Task: estimate the DD-PBE0 result for the O-site Cl dopant in amorphous InGaZnO (In/Ga/Zn = 5/1/6) (site average) (remark: a learned potential made the glass; not checked against measurements; a lower hop is often missed; one hop doesn't show how mobile it is; the sites that gave a value needn't be typical).
Answer: minimum single-hop activation energy for Cl migration, q = +1 1.53 eV

Task: estimate the ωB97M-V/SMD//B3LYP-D4 result for the initial TS of acidic hydrolytic cleavage of the Si–N bond in Si(NH2)2(OH)–NHSiH3 (silicon nitride cluster model) by H3O⁺ in aqueous solution (6 further explicit waters, etchant at 1 mol/L, associative path; at this point: Si-O forms).
Answer: bond order (Wiberg) of the Si–N linkage to the departing fragment 0.78, intrinsic atomic orbital partial charge on the central silicon atom 1.79 e, IAO charge q(N) of the leaving atom -1.20 e and Wiberg bond order of the Si–O bond being formed 0.19